Q: What does r2SCAN give for the (101) surface of PdPt4 (space group I4/m)?
A: The electron work function is 5.20 eV.

Q: What does r2SCAN give for the (111) surface of Ni6SnSi (space group P4/mmm)?
A: The electron work function is 4.57 eV.

Task: estimate the r2SCAN result for the (110) surface of Mo3Al2C (space group P4132).
Answer: electron work function 4.35 eV

Q: What does r2SCAN give for YPdCd2 (010) (space group #63)?
A: The electron work function is 3.34 eV.